Computed values

We ran r2SCAN, with a whole hole on orthorhombic Lu2Fe4GeSiC2 [Amm2, orthorhombic] (element: C, hole: whole) (remark: may be 1 to 2 eV off in a magnet with no gap) and found that its first inflection point of the C K-edge with a full core hole is 282.3 eV, its energy of the first absorption maximum at the carbon K edge in the full-core-hole (FCH) approximation is 283.6 eV and its photon energy of the most intense C 1s NEXAFS resonance with a full core hole is 290.3 eV.
We ran r2SCAN, with a whole hole on hexagonal VCr2AlC2 [P6_3/mmc, hexagonal] (element: C, hole: whole) (remark: may be 1 to 2 eV off in a magnet with no gap) and found that its first inflection point of the C K-edge with a full core hole is 283.1 eV, its energy of the first absorption maximum at the carbon K edge in the full-core-hole (FCH) approximation is 285.1 eV and its photon energy of the most intense C 1s NEXAFS resonance with a full core hole is 285.1 eV.